Within TM, monoclinic Ca2AgAu3Ge2S4Se4 (space group P2) (remark: doubtful: it includes the strain energy of another functional's geometry) is found to have a formation energy per atom of -0.6 eV per atom.
orthorhombic Au4Sn3Sb (space group Pmm2) was studied in DFT-HSE06, where its formation energy per atom equals -0.1 eV per atom.
monoclinic ordered Zr2Co2Al0.5Ga0.5 (space group C2/m) was studied in PET-OMat-S (machine-learned potential), where its formation energy per atom equals -0.5 eV per atom.
Within DFT-PBEsol, tetragonal Sc5Co4Sn (space group P4/mmm) is found to have a formation energy per atom of -0.4 eV per atom.
Ba3Sr3Mg3Zn2HgN3 (space group Pmmm) was studied in DFT-r2SCAN, where its formation energy per atom equals -0.4 eV per atom.
ZnInAsSe (space group R3m) was studied in DFT-r2SCAN, where its formation energy per atom equals -0.6 eV per atom.
Within rev-vdW-DF2, monoclinic Mg2AlGaTe2Se3 (space group C2/m) is found to have a formation energy per atom of -0.7 eV per atom.
Within DFT-PBEsol, Mg5BeNiO8 (space group Immm) is found to have a formation energy per atom of -2.3 eV per atom.